Simulation summary

Within r2SCAN, WRe [P2_1/m] (spin-unpolarized) is found to have a ΔEf of 0.06 eV/atom.
La23TcO24(SO)(O2)11 [Pm] was studied in r2SCAN, where its ΔEf equals -3.03 eV/atom.
Co4(HPO2Cl)(H2PO2)3Cl4·4H2O [P1] was studied in r²SCAN+U+rVV10, where its ΔEf equals -1.17 eV/atom.
Hf11Nb5N16 [I4mm] was studied in PBEsol, where its ΔEf equals -1.67 eV/atom.
HgOsO4 [Cmmm] was studied in r2SCAN, where its ΔEf equals -0.81 eV/atom.
Ca6SnTe7F42 [R3] was studied in r2SCAN, where its ΔEf equals -2.81 eV/atom.
CuZnSc2GaO6 [P2/m] was studied in r2SCAN, where its ΔEf equals -2.59 eV/atom.
Within r2SCAN, Be2TaN3 [Cmc21] is found to have a ΔEf of -1.16 eV/atom.
BaSr3B8S16 [P222] was studied in r2SCAN, where its ΔEf equals -1.10 eV/atom.
SnSeS [F-43m] was studied in r²SCAN+rVV10, where its ΔEf equals -0.48 eV/atom.
Zn7BeTeSe7 [P3m1] was studied in r2SCAN, where its ΔEf equals -0.79 eV/atom.
ScTiNb2C3N [P21/m] was studied in r2SCAN, where its ΔEf equals -1.11 eV/atom.
Within r2SCAN, Co2NiIr [Cmcm] is found to have a ΔEf of -0.03 eV/atom.
Within r2SCAN, HoScRe3Os [P6_3mc] is found to have a ΔEf of -0.35 eV/atom.
Lu15Co19Ni14 [R3m] was studied in r2SCAN, where its ΔEf equals -0.27 eV/atom.
ZnIn15O24 [R-3] was studied in r2SCAN, where its ΔEf equals -1.78 eV/atom.